Simulation summary

When α-cristobalite SiO2(112) surface (space group No. 92) is calculated with r²SCAN+rVV10, the surface energy γ is 1.83 J/m^2. In experiments on SiO2 (phase not stated), the mean surface energy is 0.287 J/m² (surface free energy in vacuo).
We ran r²SCAN+rVV10 on K2CuNbSe4 (space group Fddd) and found that its mass density is 4.02 g/cc and its cohesive energy (E_coh) is 4.03 eV/atom.
We ran r²SCAN+rVV10 on orthorhombic CsCaAs(101) surface (space group No. 62) and found that its ionization potential (IP) is 2.15 eV.
We ran VASP (PBE) on 1.5 µm of Ga4As3P, doped to 1e15 cm⁻³ and found that its breakdown voltage VB is 42.7 V, its tunneling current density at breakdown (log10) is -3.07 A/cm², its electron drift velocity at breakdown is 0.589 10⁷ cm/s and its electric field F at αh = 10⁴ cm⁻¹ is 0.282 MV/cm.